Simulation summary

With ωB97M-V/SMD//B3LYP-D4, we obtain for the transition state in the aqueous cleavage of the Al-O bond of [C2H8AlO8]⁺ (SMILES O=C1[O][Al+:1](<-[OH2])(<-[OH2])(<-[OH2])(<-[OH2:2])[O]C1=O, between its mapped atoms) by water (3 further explicit waters, in pure water, water exchange; at this point: Al-O breaks) an Al-O Wiberg bond order (bond to the leaving group) of 0.07, a partial charge on the central Al from IAO population analysis of 1.55 e and a q_IAO(leaving O) of -0.74 e. With ωB97M-V/SMD//B3LYP-D4, we obtain for the third transition state in the aqueous cleavage of the Al-O bond of Al(OH)2(H2O)-OSi(OH)3 (a cluster model of a silicate of Al) by HF (3 further explicit waters, etchant at 1 mol/L, a path on which the metal first binds the new group; at this point: Al-O breaks) an Al-O Wiberg bond order (bond to the leaving group) of 0.15, a partial charge on the central Al from IAO population analysis of 1.56 e and a q_IAO(leaving O) of -0.90 e. With ωB97M-V/SMD//B3LYP-D4, we obtain for the 2nd TS of Al-O scission in Al2O3 wet etching (etchant HCl, water solvent, cluster model AlF2(H2O)-OAl(OH)2(H2O)) (3 further explicit waters, etchant at 1 mol/L, its parts already together, a path on which the metal first binds the new group; at this point: Al-O breaks) an Al-O Wiberg bond order (bond to the leaving group) of 0.09, a partial charge on the central Al from IAO population analysis of 1.40 e and a q_IAO(leaving O) of -0.90 e. Calculations on the first transition state in the aqueous cleavage of the Al-O bond of Al(OH)2(H2O)-OSi(OH)3 (a cluster model of a silicate of Al) by HF2⁻ with NH4⁺ (3 further explicit waters, etchant at 1 mol/L, its parts already together, a path on which the metal first binds the new group; at this point: Al-F forms and H transfer) with ωB97M-V/SMD//B3LYP-D4 yield an Al-O Wiberg bond order (bond to the leaving group) of 0.56, a partial charge on the central Al from IAO population analysis of 1.53 e, a q_IAO(leaving O) of -1.06 e and a WBI of the forming Al–F bond of 0.14. Calculations on the transition state in the aqueous cleavage of the Al-O bond of AlF2(H2O)-OAl(OH)2(H2O) (a cluster model of Al2O3) by water (3 further explicit waters, in pure water, hydrolysis; at this point: Al-O breaks) with ωB97M-V/SMD//B3LYP-D4 yield an Al-O Wiberg bond order (bond to the leaving group) of 0.10, a partial charge on the central Al from IAO population analysis of 1.56 e and a q_IAO(leaving O) of -0.90 e. With ωB97M-V/SMD//B3LYP-D4, we obtain for the first intermediate in the aqueous cleavage of the Al-O bond of Al(OH)2(H2O)-OSi(OH)3 (a cluster model of a silicate of Al) by HO2⁻ (keeping its O-O bond) (3 further explicit waters, etchant at 1 mol/L, a path on which the metal first binds the new group; at this point: with the bond whole and a new group other than water on the metal) an Al-O Wiberg bond order (bond to the leaving group) of 0.57, a partial charge on the central Al from IAO population analysis of 1.51 e and a q_IAO(leaving O) of -1.07 e. With ωB97M-V/SMD//B3LYP-D4, we obtain for the transition state in the aqueous cleavage of the Al-O bond of AlF2(H2O)-OAl(OH)2(H2O) (a cluster model of Al2O3) by OH⁻ (3 further explicit waters, etchant at 1 mol/L, hydrolysis; at this point: Al-O breaks) an Al-O Wiberg bond order (bond to the leaving group) of 0.13, a partial charge on the central Al from IAO population analysis of 1.56 e and a q_IAO(leaving O) of -0.93 e. With ωB97M-V/SMD//B3LYP-D4, we obtain for aqueous [C2H8AlO8]⁺ (SMILES O=C1[O][Al+:1](<-[OH2])(<-[OH2])(<-[OH2])(<-[OH2:2])[O]C1=O, between its mapped atoms) (before any attack) an Al-O Wiberg bond order (bond to the leaving group) of 0.36, a partial charge on the central Al from IAO population analysis of 1.53 e, a q_IAO(leaving O) of -0.69 e, a HOMO eigenvalue of -10.203 eV and an E_LUMO (possibly a diffuse state) of 0.404 eV.